1. diamond cubic Si (space group #227), Ge-N pair (Ge_Si–N_i), charge +1: DFT-r2SCAN (remark: such values missed their lab check; one k-point can split like atoms by about 0.3 eV; the frozen core may make Si's shifts 10 to 20% too large) ΔEB(Si 2p) relative to the perfect crystal (initial state, mean of 2 atoms 4.3 Å from the defect centre) 0.38 eV, ΔEB(Si 2p) relative to the perfect crystal (initial state, mean of 2 atoms 4.5 Å from the defect centre) 0.17 eV, ΔEB(Si 2p) relative to the perfect crystal (initial state, mean of 2 atoms 4.8 Å from the defect centre) 0.13 eV, initial-state shift in Si 2p core-electron binding energy (ΔCEBE) from its perfect-crystal value, for a single atom 5.4 Å from the defect center 0.52 eV
2. 4H-SiC, O-O pair (O_C–O_C), 4H polytype, charge 0, on the C site with 4 Si at 1.88 to 1.90 Å: DFT-r2SCAN (remark: such values missed their lab check; the frozen core may make Si's shifts 10 to 20% too large) initial-state shift in Si 2p core-electron binding energy (ΔCEBE) from its perfect-crystal value, for a single atom 3.3 Å from the defect center -0.36 eV, initial-state shift in Si 2p core-electron binding energy (ΔCEBE) from its perfect-crystal value, for a single atom 3.4 Å from the defect center 0.91 eV
3. beta-Si3N4, C-H pair (C_Si–H_i), charge -3: DFT-r2SCAN (remark: such values missed their lab check; the frozen core may make Si's shifts 10 to 20% too large) initial-state shift in Si 2p core-electron binding energy (ΔCEBE) from its perfect-crystal value, for a single atom 3.3 Å from the defect center -2.11 eV
4. alpha-quartz SiO2, Mg-vacancy pair (Mg_Si–Vac_O), charge 0: DFT-r2SCAN (remark: such values missed their lab check; an unsure alignment) initial-state shift in Si 2p core-electron binding energy (ΔCEBE) from its perfect-crystal value, for a single atom 3.3 Å from the defect center 0.21 eV, initial-state shift in Si 2p core-electron binding energy (ΔCEBE) from its perfect-crystal value, for a single atom 3.4 Å from the defect center 0.42 eV, initial-state shift in O 1s core-electron binding energy (ΔCEBE) from its perfect-crystal value, for a single atom 3.7 Å from the defect center -2.34 eV, initial-state shift in Si 2p core-electron binding energy (ΔCEBE) from its perfect-crystal value, for a single atom 3.7 Å from the defect center 0.40 eV, initial-state shift in Si 2p core-electron binding energy (ΔCEBE) from its perfect-crystal value, for a single atom 3.9 Å from the defect center -1.25 eV, initial-state shift in O 1s core-electron binding energy (ΔCEBE) from its perfect-crystal value, for a single atom 4.1 Å from the defect center 2.89 eV